Calculated properties

compound, symmetry, case, theory, remark, DOS within ~0.2 eV of E_F [states/eV per atom]
SrMgAg, P4/nmm, "(100) surface, 11.3 Å film", DFT (PBEsol), -, 0.627
La-Y-Ru-Cu compound LaYRuCu, -, "slab cut parallel to the (110) plane, approximately 7 Å thick, with Ag on the outermost Cu sites", hybrid DFT (HSE06), -, 0.642
Ga-Al compound GaAl₅, "P6̄m2, no. 187", "(112̄0) facet, film thickness 5.7 Å", DFT (PBEsol), -, 0.405
Pd6Ge2Sb, P-62m, -, HSE03, -, 0.128
Ag-Sn compound Ag₃Sn, "P6₃/mmc, no. 194", "(0001) facet, film thickness 4.7 Å", DFT (LDA), "doubtful: the k-mesh, or the interpolation on it, may be too coarse", 0.472
Pd5Zn6, C2/m, "(010) surface, 12.8 Å film", r2SCAN+D3(BJ), -, 0.289
Hf6PdGa2, P-62m, "(10-10) surface, 6.7 Å film", DFT (r2SCAN), -, 1.062
scandium cobalt tin germanide ScCo₄Sn₂Ge₄, "I4̄2m, no. 121", "(001) facet, film thickness 12.4 Å", HSEsol, -, 0.345
zirconium tantalum carbide Zr₄Ta₂C₅, "C2/m, no. 12", "(110) facet, film thickness 9.3 Å", hybrid DFT (HSE06), -, 0.375
MoSi2-type AlAu₂, "I4/mmm, no. 139", "(100) facet, film thickness 8.3 Å", MVS, -, 0.287
Y-Pt-Au compound Y₅PtAu₄, "P4/mmm, no. 123", -, hybrid DFT (HSE06), -, 0.477
platinum silicide PtSi₂, "Pnnm, no. 58", "(010) facet, film thickness 12.0 Å", HSE12+SOC, -, 0.291